Compound; Space group; Theory; D(E) averaged from about 0.2 eV below to about 0.2 eV above E_F [states/eV per atom]; Average v_F [10⁵ m/s]
AgCu2Ti; F-43m; LDA; 0.770; 3.261